## TiPtCu2 [I4/mmm, #139]
GGA-PBEsol results
elastic Debye temperature θ_D: 352.3 K

## Ge4S2SeTe [Cm, #8]
r2SCAN meta-GGA results
remark: doubtful: it relaxed to a cell whose proportions differ from the given one's by over 8%
elastic Debye temperature θ_D: 226.1 K

## MgHg2Zn3Te6 [P3m1, #156]
GGA-PBEsol results
elastic Debye temperature θ_D: 174.0 K

## TiTaZnC [R3m, #160]
GGA-PBEsol results
elastic Debye temperature θ_D: 426.3 K

## HfPtAuCu [I-4m2, #119]
GGA-PBEsol results
elastic Debye temperature θ_D: 223.3 K

## Sc3Sb2Se [Immm]
GGA-PBEsol results
elastic Debye temperature θ_D: 329.0 K

## Zn4SSe2Te [Pmm2, #25]
PET-OMAD-S (machine-learned potential) results
elastic Debye temperature θ_D: 267.9 K

## Nb2In [I4/mmm, #139]
HSE06 hybrid DFT results
elastic Debye temperature θ_D: 378.1 K

## Ti2NbAl9 [Fmmm]
GGA-PBEsol results
elastic Debye temperature θ_D: 669.5 K

## Sc3NiCu2 [Cmmm, #65]
HSE06 hybrid DFT results
elastic Debye temperature θ_D: 379.5 K

## Mg2CdHgTe4 [P3m1, #156]
GGA-PBEsol results
elastic Debye temperature θ_D: 157.0 K

## Ga2Al3Sb5 [Imm2, #44]
PET-OMAD-S (machine-learned potential) results
elastic Debye temperature θ_D: 261.1 K

## Li4BaBi2 [R-3m, #166]
GGA-PBEsol results
elastic Debye temperature θ_D: 221.8 K

## Mg2AgAlTe4 [I-42m, #121]
GGA-PBEsol results
elastic Debye temperature θ_D: 183.6 K

## KSnP [P3m1]
GGA-PBEsol results
elastic Debye temperature θ_D: 238.6 K

## BeHgMg2Te4 [R3m]
GGA-PBEsol results
elastic Debye temperature θ_D: 174.9 K

## Zn4TaNbN6 [C2, #5]
GGA-PBEsol results
elastic Debye temperature θ_D: 411.2 K

## MoPtCu [P-6m2]
GGA-PBEsol results
elastic Debye temperature θ_D: 390.7 K

## Cs2CaMg2S4 [C2/m, #12]
GGA-PBEsol results
elastic Debye temperature θ_D: 256.2 K

## Al4AsSb3 [P3m1]
GGA-PBEsol results
elastic Debye temperature θ_D: 294.1 K

## MgY2HfO6 [R-3]
GGA-PBEsol results
elastic Debye temperature θ_D: 470.6 K

## Ba6SSe3Te2 [C2/m, #12]
GGA-PBEsol results
elastic Debye temperature θ_D: 203.3 K

## MgCd3HgO5 [P1]
MACE-MPA-0 (machine-learned potential) results
elastic Debye temperature θ_D: 236.6 K

## potassium nitrite [C2, #5]
GAM results
elastic Debye temperature θ_D: 202.7 K